Calculations on sigma-9 (221)[1-10] symmetric tilt grain boundary in bcc Mo containing Ta (substitutional at a Mo site 2.3 Å from the GB plane, one solute per 0.89 nm²) with r2SCAN meta-GGA (remark: this method missed its lab check) yield an energy change on moving the solute from a substitutional site in bulk Mo to the segregation site of 0.04 eV.